Simulation summary

r2SCAN run on tetragonal SrTiO3, aluminum-magnesium pair (AlTi–MgTi), charge state -1 finished: O QTAIM charge (single atom, 2.8 Å from the defect centre, higher-valued of 2 site types there) = -1.36 e, q_Bader(Sr) for one atom 3.0 Å from the defect center = 1.62 e, q_Bader(O) for one atom 3.0 Å from the defect center = -1.33 e, q_Bader(O) for one atom 3.9 Å from the defect center = -1.47 e, q_Bader(O) for one atom 4.1 Å from the defect center = -1.35 e, q_Bader(Ti) for one atom 4.4 Å from the defect center = 2.28 e
PBEsol run on In_2 on hydroxylated monoclinic HfO2(-111), terminal OH density 2.3 nm⁻², bridging OH density 2.3 nm⁻², best structure from the search, no reaction with the substrate (remark: the same calculation in r2SCAN+rVV10 missed its lab check) finished: binding energy per atom relative to isolated adatoms (positive = bound) = 0.24 eV, energy to remove one atom from the cluster as an isolated adatom = 0.48 eV, cohesive energy per atom of the adsorbed cluster, including its bonding to the surface, vs. free atoms (positive = bound) = 1.65 eV
HSE06 run on AlN, scandium-vacancy pair (ScAl–VN), charge 0, spin 1/2, about Cs symmetry, nucleus: Al with 4 N at 1.87 to 1.90 Å, 5.35 Å from the atom with the most spin, mean of 2 alike (remark: the isotropic part lacks core polarization) finished: ²⁷Al principal hyperfine constant A_ii (smallest in magnitude) = 21.1 MHz, ²⁷Al principal hyperfine constant A_ii (middle in magnitude) = 21.2 MHz, largest-magnitude principal value of the ²⁷Al hyperfine tensor = 26.0 MHz
r2SCAN run on ZrAl3 [I4/mmm], cleavage along the (110) plane, D0₂₃ structure, cleavage through one atomic plane with its atoms split between the two halves, Al outermost on both sides (remark: r2SCAN probably overstates the clean faces' magnetism; this cut was chosen for its relaxed work, and a flat one may break fewer bonds) finished: normal traction T_n at rigid opening δ = 1.05 Å = 20.7 GPa, normal traction T_n at rigid opening δ = 1.4 Å = 14.0 GPa, normal traction T_n at rigid opening δ = 1.9 Å = 7.45 GPa, normal traction T_n at rigid opening δ = 2.6 Å = 3.70 GPa, normal traction T_n at rigid opening δ = 3.6 Å = 1.27 GPa
PBEsol run on perovskite BaTiO3 with 4 La for Ba and 4 Sc for Ti in 8 formula units, one quasi-random cell, stress-free, space group Cc, pseudocubic axes a ≤ b ≤ c (remark: not checked against measurements; the cell is polar, so this may be a frozen ferroelectric's response; includes local shifts around the defects) finished: P_ionic from formal oxidation states = 17.0 μC cm⁻²
r2SCAN ΔSCF on r2SCAN+rVV10 geometries run on dimerized Si(100) (2×1) with a monolayer of H, one on each dimer atom, Cl atom (bonded to Mo; Cl-Mo 2.25 Å; one of 2 alike) of intact adsorbed MoOCl4, adsorption density 0.85 nm⁻² (remark: its lab check passed, but had no case like this; partly dissociated, with a bond stretched by over 18%; at best metastable, as a reacted form is lower; a bond of the surface opens; less sure, as electrons probably drifted into a level that the hole pulls down) finished: Cl 2p3/2 core-level binding energy (CLBE, from the surface's pre-adsorption vacuum level, aligned to one measured peak) = 203.48 eV
HSE06 on r2SCAN geometries run on amorphous In-Ga-Zn-O (In:Ga:Zn = 2:1:3), Zn atom (bonded to 3 O and 1 H; to 4 O without the defect; 1.79 Å from the defect) at an O vacancy holding one H (charge -1; as H on metal; the missing O was bonded to 1 In and 2 Zn; nearest metals Zn at 1.2 Å, In at 1.8 Å, Zn at 2.0 Å, Zn at 3.2 Å and Zn at 3.3 Å) (remark: such values missed their lab check; a learned potential made the glass; it may ionize in a larger cell; metals trap two of the electrons, and in HSE06 such forms are almost never as stable as charge +1) finished: ⁶⁷Zn quadrupole coupling C_Q (eQV_zz/h) = -19.4 MHz
DD-r2SCAN run on monoclinic Ga2O3, calcium-vacancy pair (CaGa–VGa), 4-fold O-coordinated Ga site (mean distance 1.84 Å) and 6-fold O-coordinated Ga site (mean distance 2.00 Å), total magnetic moment 2 μB for q = 0 and 1 μB for q = -1 (remark: the same atoms are lower as another defect; the host also self-traps holes; from an extrapolated curve; such barriers missed their lab check, and real ones can be far lower) finished: classical hole capture barrier at charge -1 from the configuration coordinate diagram = 0.34 eV
r2SCAN+rVV10 run on a single Cr adatom on Hf(0001) (remark: this method missed its lab check on metal adatoms; the slab's magnetism may be an artefact) finished: E_b of the adatom relative to the free atom (negative = bound) = -3.059 eV
r2SCAN on r2SCAN+rVV10 geometries run on clean β-Si3N4(10-10) surface, surface N atom (bonded to H and 2 Si; donating an H bond to N; level with the adsorbate-free surface's top heavy atom) beside reacted acetic acid (split into C2H3O2 (on Si) and H (on N)), adsorption density 0.76 nm⁻² (remark: other products may be lower) finished: N Bader charge (ground state) = -2.01 e, q_Bader(N) with the core hole (hole charge included) = -1.57 e
RPBE + harmonic transition-state theory on rescaled r2SCAN geometries and vibrations run on RuTi [Pm-3m], diffusion of interstitial nitrogen (remark: not checked against measurements) finished: log₁₀[D(100 °C)/(m² s⁻¹)] = -31.0, log₁₀[D(400 °C)/(m² s⁻¹)] = -20.0, log₁₀[D(800 °C)/(m² s⁻¹)] = -15.0, Arrhenius activation energy E_a of diffusion at 400 °C = 1.81 eV, log10 of the diffusion pre-exponential factor D_0 (m²/s) at 400 °C = -6.5
r2SCAN+rVV10 run on isolated Ni adatom at a close-packed step edge of V(110) (remark: this method missed its lab check on metal adatoms; the adatom is metastable, as it's lower once it enters or rearranges the surface) finished: adatom adsorption energy at the lower step edge, referenced to the isolated atom (negative if bound) = -5.063 eV
RPBE on r2SCAN+rVV10 geometries run on shorted capacitor of wurtzite Al0.67Sc0.33N (0001) on Ti-ended TiN(111) and under W(110), 8 cation planes thick, ordered alloy with zigzag chains of the rarer cation, rock-salt TiN and bcc W strained to fit the film, abrupt single-domain model, at the top electrode (remark: the same calculation in r2SCAN+rVV10 missed its lab check; the bottom electrode is strained by up to 5.6%; includes any change in the interface's bonding) finished: n-type SBH difference between polarization states (away from minus toward the electrode) = -0.45 eV
r2SCAN with HSE06 band edges run on ordered Mg0.125Zn0.875Se [F-43m], tellurium dopant on a selenium site (TeSe), ordered alloy, 16e Wyckoff site, 4-fold Zn coordination, average bond length 2.47 Å, chemical potentials of the pure elements (remark: not checked against measurements) finished: formation energy for E_F in the middle of the band gap = 0.68 eV, thermodynamically stable charge state at E_F = E_VBM + E_g/2 = 0.00 e
LDA on r2SCAN+rVV10 geometries run on freestanding (010)-oriented nonpolar Pbcn Hf0.5Zr0.5O2 thin film with a thickness of 6 cation layers, indexing cell: 4.9 × 5.7 × 5.2 Å, cation order: alternating Hf/Zr planes, adsorbates: none (remark: not checked against measurements; it may have no barrier to the lower form; only metastable) finished: surface energy γ (mean of both faces) = 1.53 J m⁻², E − E(bulk monoclinic P21/c) = 603.7 meV per cation, magnitude of the vacuum potential step across the slab = 0.28 eV
HSE06 run on N substituting for O near the a-HfO2/a-InGa3Zn2O8 interface, 0.6 Å deep in the a-InGa3Zn2O8 layer measured from interface 1, bonded to 1 Ga, 1 Hf and 1 Zn (remark: one site in one model) finished: net spin moment, q = -1 = 0.00 μ_B, shortest bond length of the N atom, to Ga, charge state -1 = 1.884 Å, atomic charge of N in the intrinsic atomic orbital basis, charge state -1 = -1.18 e